First-principles data

We ran r²SCAN on an In atom (with a share of the trapped electrons; neighbours O at 2.17, 2.20, 2.25 and 2.36 Å; nearest metal Ga at 2.66 Å; 4.73 Å from the defect) at an O vacancy holding one H (charge -1; as H on metal; the missing O was bonded to 1 In, 1 Ga and 1 Zn; nearest metals Zn at 1.5 Å, In at 2.1 Å, Ga at 2.5 Å, Zn at 3.3 Å and Zn at 3.4 Å) in amorphous In-Ga-Zn oxide (In:Ga:Zn = 5:1:3) (remark: a learned potential made the glass; it may ionize in a larger cell; metals trap two of the electrons, and in HSE06 such forms are almost never as stable as charge +1) and found that its change in s-orbital occupation in the atomic sphere relative to the same atom in the defect-free structure is 0.15.